LDA predicts that the Mg₃Y₃IrPt₂(10-10) surface (P-62m, no. 189) (film thickness 12.6 Å) has a D(E) averaged from about 0.2 eV below to about 0.2 eV above EF of 0.643 states/eV per atom.